Simulation summary

crystal & space group & functional & enthalpy of formation [eV atom⁻¹] \\
\hline
NaWO$_3$ & Pm-3m & PBEsol & -2.18 \\
Na$_3$Sn$_2$GeP$_3$ & P31m & r2SCAN+rVV10 & -0.36 \\